1. alpha-Al₂O₃, F_O–Hᵢ center, charge -1, spin 1/2, about C1 symmetry, nucleus: Al with 1 F at 1.82 Å and 5 O at 1.91 to 2.06 Å, 2.66 Å from the atom with the most spin: HSE06 (remark: this charge is never the stable one; the isotropic part lacks core polarization) isotropic ²⁷Al hyperfine coupling a 422 MHz, axial ²⁷Al hyperfine coupling b (A∥ = a + 2b) 16.3 MHz
2. wurtzite AlN, V_Al–V_N center, charge +3, spin 3/2, about Cs symmetry, nucleus: Al with 4 N at 1.87 to 1.90 Å, 1.9 Å from the atom with the most spin, mean of 2 alike: DD-PBE0 on HSE06 geometries (remark: a state with opposed spins is lower; the ground state is unsure; the isotropic part lacks core polarization) isotropic ²⁷Al hyperfine coupling a -8.75 MHz, axial ²⁷Al hyperfine coupling b (A∥ = a + 2b) 0.52 MHz